Simulation summary

r²SCAN run on YbNi4B in P6/mmm finished: calculated band gap = 0.00 eV
HSE run on MnTiO4 in No. 119 finished: calculated band gap = 1.63 eV
HSE run on AgGeTe3 in No. 9 finished: calculated band gap = 1.17 eV
HSE run on V2WO8 in No. 8 finished: calculated band gap = 2.67 eV
r²SCAN run on K3Tl3CoO8 in No. 166 finished: calculated band gap = 0.35 eV
HSE run on Ra4GdMn3O12 in No. 166 finished: calculated band gap = 0.16 eV
r2SCAN+rVV10 run on C4H10N14O3 in No. 2 finished: calculated band gap = 2.53 eV
HSE run on LiCuGa2Se4 in No. 121 finished: calculated band gap = 1.59 eV
r²SCAN run on Ca3PdGa2 in No. 62 finished: calculated band gap = 0.00 eV
r²SCAN run on Tb2ZrSe5 in No. 62 (remark: 4f levels left out) finished: calculated band gap = 1.18 eV
HSE run on K2UI4Br2 in No. 12 finished: calculated band gap = 2.70 eV
HSE run on ReTe2Cl12 in No. 2 finished: calculated band gap = 2.54 eV
HSE run on SrSc4S6 in No. 63 finished: calculated band gap = 0.00 eV
r²SCAN run on NbFe2B4 in No. 71 finished: calculated band gap = 0.00 eV
r2SCAN+rVV10 run on YSbTe in No. 129 finished: calculated band gap = 0.00 eV
HSE run on NaYSiS4 in No. 11 finished: calculated band gap = 3.36 eV